formula	symmetry	theory	remark	enthalpy of mixing ΔH_mix from the Ama2 end members LiOH and LiSH [meV/atom]
Li4SO3H4	Pm	PBE0	doubtful: the cell and its end members may not have kept one structure	37.60